DFT results

We ran r²SCAN on an O atom (bonded to 1 In and 3 Zn; 3.43 Å from the defect) at an O vacancy (charge 0; the missing O was bonded to 2 In and 2 Zn; nearest metals In at 1.5 Å, Zn at 2.3 Å, In at 2.3 Å, Zn at 3.3 Å and Ga at 3.4 Å) in amorphous InGaZnO4 with a low mass density of 5.24 g cm⁻³ (remark: not checked against measurements; a learned potential made the glass; with the core hole its sign may differ) and found that its initial-state O 1s binding-energy shift (relative to its element's mean in the defect-free film) is -0.08 eV and its initial-state O 1s binding-energy shift (relative to the same atom without the defect) is -0.05 eV.